Calculated properties

LAK predicts that In2Al2NP3 (P3m1) (remark: doubtful: it includes the strain energy of another functional's geometry) has a ΔHf of -0.44 eV per atom.
HSE06 predicts that Mg5Zn2O7 (No. 139) (at a pressure of 2.5 GPa) has a calculated band-gap energy of 4.49 eV.
HSEsol gives Co2InGe2 (No. 164) a volume of 14.4 Å³ per atom.
HISS+SOC gives In3Al3AsN4Sb (Cm) a calculated band-gap energy of 0.00 eV.